Simulation summary

With r²SCAN with semicore states, we obtain for an O atom (bonded to 3 In at 2.03 to 2.07 Å) in amorphous In-Ga mixed oxide with a molar In-to-Ga ratio of 1:1 (pristine structure from quench run 2) (remark: such values missed their lab check; a learned potential made the glass) a quadrupole coupling C_Q of ¹⁷O of 5.28 MHz.
Calculations on an O atom (bonded to 1 In, 1 Ga and 1 Zn; 2.73 Å from the defect) at interstitial H (charge +1; as a hydroxyl; nearest metals In at 2.6 Å, In at 2.6 Å, Zn at 2.8 Å, In at 2.8 Å and Zn at 3.0 Å) in low-density a-InGaZnO₄ (ρ = 4.75 g/cm³) with HSE06 on r²SCAN geometries (remark: such values missed their lab check; a learned potential made the glass; the sign means little, as η is near 1) yield a quadrupole coupling C_Q of ¹⁷O of -4.55 MHz.
With HSE06 on r²SCAN geometries, we obtain for an O atom (bonded to 2 Ga and 1 Zn; 2.81 Å from the defect) at interstitial H (charge -1; as a hydroxyl; nearest metals Zn at 2.5 Å, Zn at 2.6 Å, Zn at 2.7 Å, Zn at 3.0 Å and Zn at 3.0 Å) in amorphous Ga-Zn mixed oxide with a molar Ga-to-Zn ratio of 1:5 (remark: such values missed their lab check; a learned potential made the glass; it may ionize in a larger cell; metals trap two of the electrons, and in HSE06 such forms are almost never as stable as charge +1) a quadrupole coupling C_Q of ¹⁷O of 5.70 MHz.
With r2SCAN, we obtain for an O atom (bonded to 2 In and 1 Ga; 3.54 Å from the defect) at interstitial H (charge -1; as a hydroxyl; nearest metals In at 2.4 Å, Zn at 2.5 Å, In at 2.6 Å, Zn at 2.6 Å and Ga at 3.5 Å) in a-InGaZnO (In:Ga:Zn = 1:1:4) (remark: such values missed their lab check; a learned potential made the glass; it may ionize in a larger cell; metals trap two of the electrons, and in HSE06 such forms are almost never as stable as charge +1) a quadrupole coupling C_Q of ¹⁷O of 4.28 MHz and a field-gradient asymmetry η of 0.76.
Calculations on an O atom (bonded to 2 In and 1 Ga; 2.42 Å from the defect) at an O vacancy holding one H (charge +1; as H on metal; the missing O was bonded to 1 In and 2 Ga; nearest metals Ga at 1.9 Å, In at 2.0 Å, Ga at 2.9 Å, In at 3.1 Å and Zn at 3.3 Å) in amorphous In-Ga-Zn oxide (In:Ga:Zn = 1:2:1) with r2SCAN (remark: such values missed their lab check; a learned potential made the glass; includes a lasting rearrangement of the glass) yield a quadrupole coupling C_Q of ¹⁷O of -4.04 MHz and a field-gradient asymmetry η of 0.86.
With LAK on r²SCAN geometries, we obtain for an O atom (bonded to 4 Zn; 2.62 Å from the defect) at an O vacancy (charge +2; the missing O was bonded to 4 Zn; nearest metals Zn at 1.7 Å, Zn at 2.1 Å, Zn at 2.9 Å, Zn at 2.9 Å and Zn at 3.0 Å) in amorphous In-Zn oxide (In:Zn = 1:5) (remark: such values missed their lab check; a learned potential made the glass) a quadrupole coupling C_Q of ¹⁷O of -1.70 MHz.
Calculations on an O atom (bonded to 4 In at 2.10 to 2.33 Å) in non-crystalline In₂O₃ (pristine structure from quench run 3) with HSE06 on r²SCAN geometries (remark: such values missed their lab check; a learned potential made the glass) yield a quadrupole coupling C_Q of ¹⁷O of 2.74 MHz.
Calculations on an O atom (bonded to 4 In; 3.92 Å from the defect) at an O vacancy holding one H (charge +1; as H on metal; the missing O was bonded to 2 In and 1 Ga; nearest metals In at 2.0 Å, In at 2.1 Å, Ga at 2.8 Å, In at 3.1 Å and Ga at 3.2 Å) in amorphous In-Ga mixed oxide with a molar In-to-Ga ratio of 2:1 with HSE06 on r²SCAN geometries (remark: such values missed their lab check; a learned potential made the glass; includes a lasting rearrangement of the glass; the sign means little, as η is near 1) yield a quadrupole coupling C_Q of ¹⁷O of -3.04 MHz.
Calculations on an O atom (bonded to 3 Ga; 3.45 Å from the defect) at an O vacancy (charge +2; the missing O was bonded to 3 Ga; nearest metals Ga at 2.4 Å, Ga at 2.5 Å, Ga at 2.6 Å, Ga at 3.5 Å and Ga at 3.5 Å) in non-crystalline Ga₂O₃ with r2SCAN (remark: such values missed their lab check; a learned potential made the glass; includes a lasting rearrangement of the glass) yield a quadrupole coupling C_Q of ¹⁷O of 5.63 MHz and a field-gradient asymmetry η of 0.17.
With HSE06 on r²SCAN geometries, we obtain for an O atom (bonded to 2 Ga at 1.76 to 1.80 Å) in a-InGaZnO (In:Ga:Zn = 1:3:6) (pristine structure from quench run 1) (remark: such values missed their lab check; a learned potential made the glass; the sign means little, as η is near 1) a quadrupole coupling C_Q of ¹⁷O of -5.30 MHz.
Calculations on an O atom (bonded to 1 In and 3 Zn at 1.99 to 2.25 Å) in amorphous In-Ga-Zn oxide (In:Ga:Zn = 5:1:6) (defect-free, quenched sample 4) with r2SCAN (remark: such values missed their lab check; a learned potential made the glass) yield a quadrupole coupling C_Q of ¹⁷O of -1.30 MHz and a field-gradient asymmetry η of 0.76.
With HSE06 on r²SCAN geometries, we obtain for an O atom (bonded to 4 In; 2.54 Å from the defect) at an O vacancy holding one H (charge +1; as H on metal; the missing O was bonded to 3 In and 1 Zn; nearest metals Zn at 1.8 Å, In at 2.2 Å, In at 2.3 Å, In at 2.5 Å and In at 3.6 Å) in a-InGaZnO (In:Ga:Zn = 5:1:3) (remark: such values missed their lab check; a learned potential made the glass) a quadrupole coupling C_Q of ¹⁷O of 2.70 MHz.